[HSE06+D3(BJ)] rhombohedral molybdenum disulfide, -1.5% uniaxial strain along [11-20]: calculated band-gap energy = 1.5 eV
[PBEsol] ordered Si0.5Sn0.5 (Cm): DOS within ~0.2 eV of E_F = 0.076 states/eV per atom
[HSE06] CoNi3Pd2 (P3m1): formation enthalpy = -0.1 eV per atom
[rev-vdW-DF2] TaWSe2Te2 (P3m1): DOS within ~0.2 eV of E_F = 0.516 states/eV per atom
[r²SCAN] Ti2NbAl3 (P-6m2): V/N = 17 A^3/atom
[PET-MAD-S 1.6 (machine-learned potential)] YZrIn4 (F-43m): Hill shear modulus = 34.61 GPa, VRH-averaged elastic modulus E = 89.27 GPa, elastic constant C11 = 122.0 GPa, elastic constant C12 = 45.19 GPa, elastic constant C44 = 32.29 GPa, Poisson's ratio (Hill) = 0.290
[PBEsol] CdZn2WAs4 (I-42m): elastic constant C33 = 84.19 GPa, elastic constant C44 = 15.12 GPa, Poisson's ratio (Hill) = 0.391, v_L (polycrystal) = 3.671 km s⁻¹, polycrystalline shear wave velocity = 1.555 km s⁻¹, Debye characteristic temperature from elastic data = 182.6 K
[PBEsol] Fe3Ga (Immm): net magnetic moment μ = 1.6 μB/atom
[r²SCAN] CaTe (calcium telluride) (P63/mmc), +1% uniaxial strain along [1-100]: calculated direct gap E_g,dir = 2.368 eV
[HSE06] CaMnTe2O8 (C2/m) (remark: doubtful: the cells may differ in a second way, such as a distortion that only some of them made, so their differences needn't come from the stated change): mean distance d_avg of the 4 nearest atoms from the Te site = 1.881 Å
[r²SCAN] BaYLiAg (I4/mmm): DOS within ~0.4 eV of E_F = 0.920 states/eV per atom, frequency of the highest optical mode at Γ in the computed cell = 300.0 cm⁻¹, formation energy referenced to the P4/mmm phases of BaYAg2 and BaYLi2 = -17.80 meV/atom
[PET-MAD-S 1.6 (machine-learned potential)] Na2YBiTe3Se (Pm), +2% biaxial strain in the (010) plane: strain energy per atom = 4.062 meV/atom, mean in-plane stress σ_∥ (positive = tensile) = 1.037 GPa
[r2SCAN+D3(BJ)] ZnGa2Te4 (zinc gallium telluride) (R-3m): calculated density = 5.704 g/cm³, average nearest-neighbor distance = 2.619 Å, lattice parameter along the a axis = 4.166 Å, length of lattice vector c = 41.55 Å, mean distance d_avg of the 6 nearest atoms from the Zn site = 2.803 Å; vs experimental value: ZnGa2Te4 (defect chalcopyrite, I-4): density = 5.67 g/cm³ (structure uncertain)
[HISS] B-tantalum pentoxide, -0.5% biaxial strain in the (001) plane: calculated band-gap energy = 5.5 eV; vs experimental value: Ta2O5 (phase not stated): band gap = 4.0 eV (n-type)
[PET-MAD-S 1.6 (machine-learned potential)] NbAlC (P4/nmm) (remark: doubtful: the cell is unstable against strain in DFT): B_0 = 190 GPa
[r²SCAN] TeO3 (tellurium trioxide) (R-3c): lowest ω_opt(Γ) (< 0 if imaginary) = 228.8 cm⁻¹, orientation-averaged phonon thermal conductivity at 300 K = 60.39 W/m-K, κ_ph(300 K) perpendicular to the c axis = 51.39 W/m-K, κ_ph ∥ c at 300 K = 78.40 W/m-K, κ_l,avg (300 K, no isotope scattering) = 62.73 W/m-K
[HSEsol] Ga4NSb3 (Pmm2): lowest ω_opt(Γ) (< 0 if imaginary) = -52.68 cm⁻¹
[HSE06] AcLuS3 (Cmcm): lattice parameter along the a axis = 4.003 Å, b = 12.80 Å, length of lattice vector c = 9.670 Å, calculated density = 6.676 g/cm³, average nearest-neighbor distance = 2.724 Å, mean S–neighbor distance (2 nearest neighbors) = 2.691 Å
[Stillinger-Weber (force field)] ordered Hg0.5Cd0.5Se0.75Te0.25 (P-4m2): lowest ω_opt(Γ) (< 0 if imaginary) = 44.71 cm⁻¹
[BEEF-vdW] ScSBr (C2/m): lowest ω_opt(Γ) (< 0 if imaginary) = 33.22 cm⁻¹
[r²SCAN] ordered Cs0.5K0.5MgSb (P4mm): calculated band-gap energy = 1.5 eV
[GFN1-xTB (tight binding)] CaTi2O5 (C2): V/N = 10 A^3/atom
[GW (G0W0 from r2SCAN)] Cs2H2FCl3 (Fmm2): calculated band-gap energy = 7.8 eV
[LDA] K2LiP (R3m): conduction-band effective mass = 0.19 m_0
[PBEsol] La4Pd2Zn2BC (I4/mmm) (remark: without LO-TO splitting): highest phonon wavenumber at q = 0 (without LO–TO splitting) = 803 cm⁻¹
[PBEsol] Ag2CdSiSe4 (I-42m), +1% uniaxial strain along [001] (remark: without LO-TO splitting): highest phonon wavenumber at q = 0 (without LO–TO splitting) = 401 cm⁻¹
[MACE-MPA-0 (machine-learned potential)] TaW2N3 (P63mc): Hill shear modulus = 39.55 GPa, VRH-averaged elastic modulus E = 111.0 GPa, elastic constant C11 = 265.8 GPa, elastic constant C12 = 180.9 GPa, elastic constant C13 = 158.6 GPa, elastic constant C33 = 213.6 GPa
[PBEsol] SrGeNb2O8 (C2/m) (remark: doubtful): conduction-band effective mass = 1.93 m_0
[r2SCAN+rVV10] CuSiO3 (copper metasilicate) (Pmma) (remark: not the ground state; doubtful): lowest ω_opt(Γ) (< 0 if imaginary) = 46.72 cm⁻¹
[r²SCAN] ordered RaBa1.5Sr0.5Se3 (Cm) (remark: doubtful): conduction-band effective mass = 0.43 m_0
[PBEsol] Hf2PtSi2 (Immm): B_0 = 186 GPa
[r2SCAN+SOC] AgAuCdSiS4 (I-4): conduction-band effective mass = 0.18 m_0